{"compound": "BiTaO4", "space_group": "No. 141", "method": "optB88-vdW", "remark": "doubtful: it includes the strain energy of another functional's geometry", "ΔEf [eV per atom]": -2.3}